{"formula": "YBi2Pb", "sg": "P4/mmm", "xc": "PET-OMat-S (machine-learned potential)", "shear modulus (Hill average) [GPa]": 13.03, "Young's modulus (Hill average) [GPa]": 35.82, "elastic constant C11 [GPa]": 63.09, "elastic constant C12 [GPa]": 33.24, "elastic constant C13 [GPa]": 43.31, "elastic constant C33 [GPa]": 66.37}
{"formula": "FeSTe", "sg": "Pmn21", "xc": "PET-OMat-S+D3(BJ) (machine-learned potential)", "volume [Å³/atom]": 16.8}
{"formula": "1T-HfSe2", "sg": "P-3m1", "xc": "PBE+D3(BJ)", "density [g/cm³]": 7.692, "mean distance to the nearest neighbour [Å]": 2.666, "lattice constant a [Å]": 3.713, "lattice constant c [Å]": 6.083, "mean distance from the Hf site to its 6 nearest neighbours [Å]": 2.666, "measured": "density 7.46 g/cm³, a = 3.748 Å (CdI2 type)"}
{"formula": "LiAuF2", "sg": "P4/mmm", "xc": "PBEsol+U", "remark": "doubtful", "density of states within about 0.2 eV of the Fermi level [states/eV per atom]": 0.084}